Computed values

InGaZnO4 (amorphous, low density, 5.53 g/cm³), O atom (bonded to 2 In and 1 Zn; 3.61 Å from the defect) at an O vacancy (charge +2; the missing O was bonded to 1 In, 2 Ga and 1 Zn; nearest metals Ga at 2.1 Å, Ga at 2.2 Å, In at 2.5 Å, Zn at 2.8 Å and Ga at 3.7 Å) by r²SCAN (remark: not checked against measurements; a learned potential made the glass; without the cell's charged background, about 0.2 eV higher per unit of positive charge; with the core hole its sign may differ) => initial-state O 1s binding energy relative to the average for oxygen in the defect-free film -0.41 eV, initial-state contribution to the O 1s binding energy shift, referenced to the same atom with no defect present 0.09 eV